{"compound": "amorphous SiO2 with 4.1 OH/nm²", "system": "MoCl5 adsorbed on a full inhibitor layer of trimethoxy(propyl)silane (bound by Si(nPr)(OMe)3 + H* → SiC5H13O2* + CH4O; 2.8 per nm²), simulation cell cross-section 1.45 nm²", "method": "HSE06-D3(BJ)//r2SCAN+rVV10", "remark": "not checked against measurements; one patch of a glass that a learned potential made; the slab has a lower form", "molecular adsorption energy (negative if bound) [eV]": -0.62}